DFT results

NiPd [R-3m] | PBEsol (remark: doubtful: the k-mesh, or the interpolation on it, may be too coarse) | maximum atom-resolved spin moment: 0.807 μB
HfSSe [P3m1], 2D sheet, 3-layer | r²SCAN (remark: doubtful) | ionization energy: 5.9 eV